Computed values

| Formula | Space group | System | Method | Remark | Result |
|---|---|---|---|---|---|
| B4P5Sc | I-4, tetragonal | - | r2SCAN | - | m_h* (harmonic average over directions) 0.639 m_e |
| CaPtAl2 | Cmcm | - | HSE06 | - | computed E_g 0.0 eV |
| Na2Sb2Th | P-3m1, trigonal | shear strain of +2.25% between the [1-100] and [11-20] directions | HSE06 | - | average nearest-neighbor distance 3.087 Å; shortest bond length from Na to its first coordination sphere 3.058 Å; first-shell Na bond distance (max.) 3.387 Å |
| AlFe6Ir | R-3m, rhombohedral | - | r2SCAN+rVV10 | - | electronic density of states near the Fermi level (within about 0.2 eV) 0.536 states/eV per atom; degree of spin polarisation around E_F -33.29 %; maximum site-projected spin moment 2.958 μB |
| HgTe5Zn4 | R3m, rhombohedral | uniaxial strain ε = +2% along [0001] | PBE0 | - | computed lowest direct bandgap 1.788 eV |
| AlAsIn2P2 | P3m1, trigonal | (0001) biaxial strain, ε = -1.6% | PBEsol | - | m_h* (harmonic average over directions) 0.153 m_e; energy relative to the unstrained structure 5.763 meV/atom; average in-plane stress (σ_xx + σ_yy)/2 (tensile > 0) -2.377 GPa |
| Ga4Al4Se7S | P3m1 | - | rVV10 | - | effective mass of electrons 0.17 m_e |
| SSeW | P3m1, trigonal | (0001) biaxial strain, ε = -0.75% | rev-vdW-DF2 | - | volume 19 Å3/atom |
| CuLa2OP2 | C2/m, monoclinic | (001) biaxial strain, ε = -0.5% | r2SCAN | - | lattice parameter a 15.03 Å; b lattice parameter 4.131 Å; unit-cell edge length c 10.03 Å; ρ 5.804 g/cm^3; average nearest-neighbor distance 2.330 Å; shortest bond length from P to its first coordination sphere 2.216 Å |
| LiZrPdIn | P4/nmm | on the lattice of LiZrNiIn | r2SCAN | - | electronic density of states near the Fermi level (within about 0.2 eV) 0.479 states/eV per atom |
| Ag2Al4CuIr | P3m1, trigonal | (0001) biaxial strain, ε = +1% | r2SCAN | - | electronic density of states near the Fermi level (within about 0.2 eV) 0.223 states/eV per atom; energy relative to the unstrained structure 2.174 meV/atom; average in-plane stress (σ_xx + σ_yy)/2 (tensile > 0) 2.430 GPa |
| As2Cu4Sc | P4_2/mnm, tetragonal | - | optPBE-vdW | - | electronic density of states near the Fermi level (within about 0.4 eV) 0.326 states/eV per atom |
| PtS8Zr3 | P-3m1, trigonal | - | SCAN0 | - | computed lowest direct bandgap 2.981 eV |
| OZr3 | R-3c, rhombohedral | (11-20) plane strained biaxially by +3%, remaining dimensions unchanged | HSE06 | - | electronic density of states near the Fermi level (within about 0.2 eV) 0.278 states/eV per atom; energy relative to the unstrained structure 30.99 meV/atom; average in-plane stress (σ_xx + σ_yy)/2 (tensile > 0) 8.626 GPa |
| AgSn | Cmmm, orthorhombic | - | PET-OMAD-S (machine-learned potential) | - | E_f 0.1 eV per atom |
| HfTa2VC3 | R3m | +2% biaxial strain in the (0001) plane | r2SCAN | - | computed E_g 0.0 eV |
| Co6Mo7 | R-3m, rhombohedral | under uniaxial strain of +4.5% in the [1-100] direction, other dimensions fixed | r2SCAN | - | average nearest-neighbor distance 2.475 Å; shortest bond length from Co to its first coordination sphere 2.337 Å; first-shell Co bond distance (max.) 2.977 Å |
| AgHfZr2 | P4/mmm, tetragonal | (110) biaxial strain, ε = +1% | PBEsol | - | electronic density of states near the Fermi level (within about 0.2 eV) 0.785 states/eV per atom; Fermi velocity averaged over the Fermi surface 2.777 10⁵ m/s; energy relative to the unstrained structure 1.378 meV/atom; average in-plane stress (σ_xx + σ_yy)/2 (tensile > 0) 1.247 GPa |
| Mo4Rh8Co3Ru | Cm | - | r2SCAN+rVV10 | - | electronic density of states near the Fermi level (within about 0.4 eV) 0.625 states/eV per atom; degree of spin polarisation around E_F 3.30 %; maximum site-projected spin moment 1.703 μB |
| GeHfN2O | Cc, monoclinic | (001) biaxial strain, ε = -0.5% | HSE06 | doubtful | m_h* (harmonic average over directions) 2.774 m_e |
| Se2Si | I-42d, tetragonal | at 6 GPa | LDA | - | effective mass of electrons 0.36 m_e |
| SeO3 | P-421c | at 4 GPa | rev-vdW-DF2 | doubtful | m_h* (harmonic average over directions) 4.976 m_e |
| AgAlSe4Ti | I-4, tetragonal | at the lattice parameters of AgAlSnSe4 | HSE06 | - | average nearest-neighbor distance 2.442 Å; mean Ti-site bond distance (CN = 4) 2.399 Å |
| Br2Cl2K2Mg | I4/mmm, tetragonal | - | PET-MAD-S 1.6 (machine-learned potential) | without LO-TO splitting | highest Γ-point phonon frequency 291 cm-1 |